{"compound": "SnTi7Zn16O32", "space_group": "C2", "method": "r2SCANh", "calculated bandgap [eV]": 3.83}
{"compound": "Hf8C3N5", "space_group": "I4/mmm", "system": "(110) surface", "method": "r2SCAN", "adsorption energy of the undissociated H2 molecule with the r²SCAN meta-GGA [eV]": -0.15}
{"compound": "CdHo2Sb4", "space_group": "P-4m2", "method": "r2SCAN+rVV10", "E_f [eV/atom]": -0.76}
{"compound": "PbTl2S2", "space_group": "P-3m1", "method": "r2SCAN+rVV10", "modulus of rigidity (G) [GPa]": 15, "elastic modulus [GPa]": 38}